DFT results

Sc₃PdPt₂In₃ (P-62m) was studied in r2SCAN meta-GGA, where its Re(ε) at 633 nm equals 2.6 and its optical dielectric constant (imaginary part, 633 nm) equals 27.

Within HSE06 hybrid DFT, Ag3(AsF6)Cl2 (C2/m) is found to have a computed E_g of 3.29 eV.

Within r2SCAN meta-GGA, Ti2Ni2InSb (I-42d) is found to have a NN Ni–Sb separation of 2.52 Å, a NN Ti–Ni separation of 2.55 Å and a NN Ni–In separation of 2.59 Å.

Within r2SCAN meta-GGA, HfFePtAl (F-43m) is found to have an unscreened Drude plasma energy of 3.32 eV, an energy of the lowest plasmon mode of 16.67 eV, a total solar absorptance of an opaque surface of 50 %, a visible light transmission (VLT) through a 10 nm film of 31 % and an interband ε_2 averaged over 800–2500 nm of 30.